First-principles data

GGA-PBEsol predicts that Ga$_{2}$AlP$_{3}$ (P3m1, No. 156) has a calculated widest DOS gap near the Fermi level E$_{F}$ of 1.449 eV and a calculated energy gap between occupied and unoccupied states of 1.449 eV. In experiments on undoped LiCl (NaCl structure, Fm-3m), the band gap is 9.4 eV. HSE06@PBE predicts that neutral $\mathrm{V_{Cl}}$ in lithium chloride (R$\bar{3}$m, No. 166) (biaxially strained by +1% in the (111) plane, cell of 32 atoms) has a calculated widest DOS gap near the Fermi level E$_{F}$ of 4.684 eV, a calculated energy gap between occupied and unoccupied states of 1.557 eV, a total spin moment per cell of 1 μ_B and a maximum site-projected spin moment of 0.014 μ_B. GGA-PBEsol gives $\mathrm{I_{Se}}$ (site 2 of 3) in a sheet of W$_{2}$Mo$_{2}$S$_{5}$Se$_{3}$ (11.1% I doping) a calculated widest DOS gap near the Fermi level E$_{F}$ of 1.232 eV and a calculated energy gap between occupied and unoccupied states of 0.170 eV. Experiment gives AlPO4 (phase not stated) an optical gap of 8.1 eV. GGA-PBE predicts that aluminum phosphate (I$\bar{4}$, No. 82) has a calculated widest DOS gap near the Fermi level E$_{F}$ of 5.773 eV and a calculated energy gap between occupied and unoccupied states of 5.773 eV. GGA-PBE predicts that Ga substituting for Zn in ZnSiN2 (P3m1) (1 in 9) (remark: doubtful: the moment doesn't fit the electron count, so bands are partly filled on this k-mesh) has a calculated widest DOS gap near the Fermi level E$_{F}$ of 0.665 eV and a calculated energy gap between occupied and unoccupied states of 0.000 eV. r²SCAN predicts that $\mathrm{F_{O}}$ (site 6 of 6) in Pb$_{3}$ZrTi$_{2}$O$_{9}$ (P4mm, No. 99) (1 out of 18) has a calculated widest DOS gap near the Fermi level E$_{F}$ of 2.305 eV and a calculated energy gap between occupied and unoccupied states of 0.000 eV. HSE gives a two-dimensional (2D) nanosheet of bismuth selenide (at an in-plane biaxial strain of +1%) a calculated widest DOS gap near the Fermi level E$_{F}$ of 1.337 eV and a calculated energy gap between occupied and unoccupied states of 1.337 eV. HSE06@PBE predicts that CaMgF$_{4}$ (I4$_{1}$md, No. 109) has a calculated widest DOS gap near the Fermi level E$_{F}$ of 8.949 eV and a calculated energy gap between occupied and unoccupied states of 8.949 eV.